Simulation summary

PBEsol ΔSCF on r2SCAN+rVV10 geometries gives a Si atom (bonded to H and 3 Cl, and to O of the surface) of intact adsorbed SiHCl3 on bare monoclinic ZrO2(-111) (coverage 0.75 per nm²) (remark: its lab check passed, but had no case like this; at best metastable, as a reacted form is lower) a Si 2p3/2 core ionization energy (relative to the vacuum level of the surface with no adsorbate, calibrated using one experimental peak) of 107.81 eV. PBEsol on r2SCAN+rVV10 geometries gives a free-standing (1̄11) slab of monoclinic (P21/c) HfO₂ with 6 cation layers (2×1 cell, bare, doped with 2 La for Hf and 1 O vacancy per 87 Å² cell, dopants in the second cation layer) (remark: not checked against measurements) a solution energy (hexagonal La₂O₃ consumed, monoclinic HfO₂ formed) of 0.924 eV per La and a vacuum-level step change ΔΔE_vac (doped minus undoped, dopant side minus opposite side) of -0.16 eV. DFT-PBEsol predicts that tetragonal (P42/nmc) Hf0.5Zr0.5O2 with Sc on 3.12% of the cation sites and H on 1.56% of the anion sites (stress-free, one quasi-random Zr16Hf15ScO63H cell) (remark: not checked against measurements) has a theoretical band gap Eg (counting any defect levels) of 3.96 eV. r2SCAN on HSE06 geometries predicts that a Co interstitial defect (Coᵢ) in alpha-alumina (charge 0, spin 1/2, about C1 symmetry, nucleus: O with 4 Al at 1.84 to 1.94 Å, 2.53 Å from the atom with the most spin) (remark: this charge is never the stable one) has an oxygen-17 quadrupole coupling constant (QCC) of 2.78 MHz and a site spin magnetisation (Voronoi-cell integration) of -0.030 electrons. HISS gives V_Ga close to the coherent Al₀.₂₅Ga₀.₇₅N/GaN(0001) heterointerface, Al₀.₂₅Ga₀.₇₅N strained to GaN (3.5 Å into the Al0.25Ga0.75N from interface 2, the N face, (000-1), of GaN against Al0.25Ga0.75N, at a site bonded to 4 N) (remark: one site in one model; the defect moves or rebonds away from this site; includes a wider rearrangement of the stack; a broken-symmetry spin state; the same calculation in HSE06 missed its lab check) an effective correlation energy U for defect charge q = +2 of -1.07 eV and an effective correlation energy U for defect charge q = +1 of 1.14 eV. DFT-PBEsol predicts that a single B adatom on Al(111) (remark: the same calculation in r2SCAN+rVV10 missed its lab check on barriers; the adatom is metastable, as it's lower once it enters or rearranges the surface; it may sink or react before it hops) has an Ea for hopping along the fast-diffusion direction of 0.413 eV. DFT-r2SCAN gives an O atom (bonded to 3 Ga; 2.50 Å from the defect) (the lower in shift of 2 such) at an O vacancy holding two H (charge +2; as one H on metal and a hydroxyl; the missing O was bonded to 3 Ga; nearest metals Ga at 1.8 Å, Ga at 2.0 Å, Ga at 2.2 Å, Ga at 3.1 Å and Zn at 3.6 Å) in amorphous Ga-Zn mixed oxide with a molar Ga-to-Zn ratio of 5:1 (remark: not checked against measurements; a learned potential made the glass; without the cell's charged background, about 0.2 eV higher per unit of positive charge; with the core hole its sign may differ) an O 1s binding energy shift in the initial-state approximation, relative to the O mean in the pristine film of -0.14 eV and an O 1s binding energy shift without final-state effects, relative to the same atom in the absence of the defect of 0.16 eV. PBEsol ΔSCF on r2SCAN+rVV10 geometries gives an N atom (in C5H15N2O3Sn; bonded to 2 C and Sn; accepting an H bond from O; one of 2 alike) of the adsorbed product of the step O-SnMe(NMe2)2* + O3 → O-Sn(NMe2)2(OOOMe)* (earlier: SnMe(NMe2)3 binds at O-H and loses NMe2 as HNMe2) on α-cristobalite SiO₂(101) surface with 4.9 single silanol groups per nm² (coverage 0.61 per nm²) (remark: its lab check passed, but had no case like this; the product may have lower forms) a N 1s core ionization energy (relative to the vacuum level of the surface with no adsorbate, calibrated using one experimental peak) of 404.71 eV. DFT-HSE06 predicts that H interstitial in an amorphous In-Zn mixed oxide (In:Zn = 1:5 by moles of metal) (mean over 8 sites with 2 Zn around the site) (remark: a learned potential made the glass; probably too shallow; leaves out levels buried in the valence band) has a filled Kohn-Sham level of H relative to the conduction band minimum, charge -1 of -1.64 eV. r2SCAN+rVV10 predicts that polar orthorhombic HfO₂ (space group Pca2_1) with 9.38% of the cations replaced by Sc and 9.38% by P (stress-free, one quasi-random Hf26Sc3P3O64 cell) has an average length of bonds to P of 1.563 Å. r2SCAN molecular dynamics predicts that the recoil ejection of Cl from the surface of Cl-covered Si(111) with one Cl adsorbed on each first-layer Si atom (kick 50° from the outward normal at a random open azimuth to the Cl atom, which has 1 Cl-Si bond to the surface and is outermost, 1.15 nm² cell at 0 K, one trajectory after a recoil of 6.139 eV) has an instantaneous restoring force experienced by Cl at time 16.07 fs of 2.53 eV/Å, an instantaneous restoring force experienced by Cl at time 39.5 fs of 0.80 eV/Å, an instantaneous restoring force experienced by Cl at time 69.51 fs of -0.10 eV/Å, an instantaneous restoring force experienced by Cl at time 100.42 fs of 0.03 eV/Å, an instantaneous restoring force experienced by Cl at time 128.14 fs of 0.06 eV/Å and an instantaneous restoring force experienced by Cl at time 155.96 fs of 0.06 eV/Å. r2SCAN-D4//ωB97X-D3(BJ) gives the homogeneous gas-phase protolytic reaction between In(CH₃)₃ and HBr producing In(CH₃)₂Br and CH₄ (remark: the same calculation in ωB97M-V missed its lab check on activation energies) an enthalpy of the singlet transition state relative to the separated reactants at 298 K of -14.8 kJ mol⁻¹.